Calculated properties

r2SCAN+rVV10 gives the (310) surface of hafnium silicate (HfSiO4) in I4_1/amd a γ_surf of 1.62 J/m^2.
r2SCAN+rVV10 gives the (102) surface of chalcopyrite zinc germanium phosphide in I-42d a γ_surf of 1.08 J/m^2.
r2SCAN meta-GGA predicts that the (53-3) surface of Ti6Ru6OsAl in C2/m has a γ_surf of 3.04 J/m^2.
r2SCAN+rVV10 predicts that the (110) surface of Ag4PbMg2SnS8 in P-4 has a γ_surf of 0.61 J/m^2.
r2SCAN meta-GGA predicts that the (112) surface of Cu3AsS4 in I-42m has a γ_surf of 0.36 J/m^2.
r2SCAN meta-GGA predicts that the (201) surface of CaLu2O4 in Pnma (remark: may be polar) has a γ_surf of 1.38 J/m^2.
r2SCAN+U predicts that the (110) surface of MnGe2O6 in P4_2/mnm has a γ_surf of 1.13 J/m^2.
r2SCAN meta-GGA predicts that the (101) surface of TaW2Pd in P4_2/mmc has a γ_surf of 2.78 J/m^2.
r2SCAN meta-GGA predicts that the (101) surface of Zn4PSeSCl in Pc has a γ_surf of 0.40 J/m^2.
DFT (PBEsol) predicts that the (001) surface of W4GaB4 in Immm has a γ_surf of 1.42 J/m^2.
r2SCAN meta-GGA gives the (011) surface of potassium metagallate (KGaO2) in Pbca a γ_surf of 0.97 J/m^2.
r2SCAN+rVV10 predicts that the (010) surface of rubidium calcium chloride (RbCaCl3) in Pnma has a γ_surf of 0.34 J/m^2.